Formula	Case	Method	Remark	Shift on doping of the fourth-lowest level into which the valence band edge splits (majority spin) [eV]	Spectral weight of the fourth-lowest level into which the valence band edge splits (majority spin) [%]
Si3Ge:Mn (P-4m2, [Mn] = 7.5×10²⁰ cm⁻³, 2.08% of Si sites)	ordered alloy, periodic array of neutral dopants, site beside 2 Si and 2 Ge, at the undoped r2SCAN lattice, site symmetry mm2, no spin-orbit coupling	HSE06 on r²SCAN geometries	not checked against measurements; another form is close in energy, and other methods may prefer it; its carriers are neither clearly free nor bound; the valence band edge is ill-defined	0.721	25